Computed values

r²SCAN+rVV10 run on CsNpCl6 (space group P-1) finished: heat of formation = -2.07 eV atom⁻¹
r²SCAN with HSE06 band edges run on Bi12GeO20 (space group I23), Al on Ge's site, in the growth that favours it most finished: defect formation energy at the valence band maximum (q = 0) = 1.47 eV, defect formation energy at the valence band maximum (q = -1) = 2.06 eV
r2SCAN meta-GGA run on C15 Laves phase GdRu2 (space group Fd-3m) finished: K/μ = 9.23, shear-wave speed cs = 1.24 km/s, mean sound speed = 1.41 km/s, Debye characteristic temperature = 160 K
r²SCAN+SOC run on MgMnN2 (space group R-3m) finished: Mn orbital magnetic moment (spin quantization axis along [0.50 1 0.20]) = -0.010 Bohr magnetons, Mn orbital magnetic moment (spin quantization axis along [0.50 1 −0.15]) = -0.009 Bohr magnetons
r²SCAN with HSE06 band edges run on α-Bi2O3, C_{O}, site 4e at 0.28 0.2 0.21, in the growth that favours it most (remark: further charges may be stable) finished: defect formation energy at the valence band maximum (q = +3) = -0.10 eV
r²SCAN+rVV10 run on trigonal GeO2 (10-11)/Bi12GeO20 (100) stack finished: work of separation W_sep = 1.11 J/m², interface dipole Δ = 1.03 eV
r2SCAN meta-GGA run on Sr2Ca3Ga2 (space group C2/m) finished: Ga 4s orbital occupancy per atom = 1.7, occupied Ga 4s band centre relative to EF = -5.65 eV, Ga 4p orbital occupancy per atom = 3.5, occupied Ga 4p band centre relative to EF = -0.97 eV
r2SCAN meta-GGA run on Zr4CoGe (space group P4/mcc) finished: mean spins by Hirshfeld partitioning (Co) = 0.43 μB
r2SCAN meta-GGA run on RaHg4F12 (space group Im-3m) finished: volume-specific absorption cross-section σ_abs/V of a small sphere in H₂O (400–700 nm) = 3.8 μm²/μm³, volume-specific absorption cross-section σ_abs/V of a small sphere in H₂O (700–1350 nm) = 42 μm²/μm³
r²SCAN+SOC run on CaTi2O4-type MgCr2O4 finished: Cr orbital magnetic moment (spin quantization axis along [0.57 1 0]) = -0.022 Bohr magnetons
r²SCAN with HSE06 band edges run on defect-spinel Al2S3, Mn_{Al}, site 8e at 0 0.25 0.2, in the growth that favours it most (remark: further charges may be stable) finished: defect formation energy at mid-gap = 0.05 eV
r2SCAN meta-GGA run on In2TiO5 (space group Pnma), neutral V_{Ti}, Ti-rich finished: ΔEf = 13.93 eV
r²SCAN+rVV10 run on RbMnUTe3 (space group P2_1/m) finished: Rb 4p orbital occupancy per atom = 6.0, Rb 4p-band center vs. VBM (occupied states) = -12.33 eV, Mn 3d orbital occupancy per atom = 5.4, Mn 3d-band center vs. VBM (occupied states) = -4.12 eV, U 6d orbital occupancy per atom = 2.2, U 5f orbital occupancy per atom = 3.1
HSE06 hybrid DFT run on Ba4NBr3 (space group Pmn2_1) finished: computed Eg = 0.96 eV
r²SCAN+SOC run on Mn2RhS4 (space group C2/m) finished: magnetocrystalline anisotropy energy per unit volume = 0.098 MJ/m³, magnetic anisotropy energy (MAE) = 0.036 meV per magnetic atom
r²SCAN+SOC run on CaMnGe (space group P4/nmm) finished: local orbital moment on Mn for spin quantisation along the c axis = 0.015 Bohr magnetons, m_orb(Mn) for M ∥ a = 0.013 Bohr magnetons
r2SCAN meta-GGA run on B2 CoGa (space group Pm-3m) finished: CIE 1976 a* coordinate = -1, b* = 4, C* = 5
r2SCAN meta-GGA run on NdBi2O4I (space group P4/mmm) finished: Frohlich coupling strength for holes = 3.07, E_bind of the hole polaron = 123 meV
r2SCAN meta-GGA run on itsiite (Ba2CaSi4B2O14) finished: root-mean-square displacement of Ba along one axis at 298 K = 0.091 Å, root-mean-square displacement of Ca along one axis at 298 K = 0.082 Å, root-mean-square displacement of Si along one axis at 298 K = 0.070 Å, root-mean-square displacement of B along one axis at 298 K = 0.072 Å, root-mean-square displacement of O along one axis at 298 K = 0.097 Å
r²SCAN+rVV10 run on BaAu2InS4 (space group I222) finished: main component Vzz of the EFG tensor at Au = -28.6 ×10²¹ V/m², Au-site field-gradient asymmetry parameter = 0.16
vdW-DF2 run on half-Heusler TiNiSb finished: spin contribution to the Ti magnetic moment = 0.00 Bohr magnetons
r²SCAN+rVV10 shifted to the HSE06 gap run on CsRbCl6 (space group P2/m) finished: Abbe no. = 16
r2SCAN meta-GGA run on SrPd2Pt3 (space group P6/mmm) finished: main component Vzz of the EFG tensor at Pd = -3.34 ×10²¹ V/m²
r²SCAN with HSE06 band edges run on Y3IrO6 (space group R-3), Hf_{Y}, in the growth that favours it most (remark: further charges may be stable) finished: defect formation energy at the valence band maximum (q = +1) = 0.24 eV
r²SCAN with HSE06 band edges run on Lu2WO6 (space group P2_12_12_1), Mn_{W}, in the growth that favours it most finished: defect formation energy at mid-gap = 1.54 eV
HSE06 with a spin-orbit shift run on bilayer with PbI2 on top of BiClTe finished: computed bandgap of BiClTe = 1.337 eV, computed bandgap of PbI2 = 2.450 eV
r²SCAN with HSE06 band edges run on Y5ScN6 (space group C2/m), N_{i}, in the growth that favours it most (remark: further charges may be stable) finished: defect formation energy at the valence band maximum (q = +3) = 1.82 eV
r²SCAN+U run on CoAlF5 (space group Immm) finished: volume = 11.6 Å3/atom
r²SCAN with HSE06 band edges run on HfO2 (space group Pca21), interstitial F, in the growth that favours it most finished: defect formation energy at the valence band maximum (q = +1) = 0.98 eV
r2SCAN meta-GGA run on CuAuTeSe3 (space group P21/m) finished: modulus of the gold nuclear quadrupole coupling e²Qq/h = 302 MHz, frequency of the uppermost Au NQR line = 152 MHz
HSE06 hybrid DFT run on Na2CrUS4 (space group P2/m) finished: computed Eg = 1.47 eV
r2SCAN meta-GGA run on MnRu5 (space group P-62m) finished: ΘCW = 138 K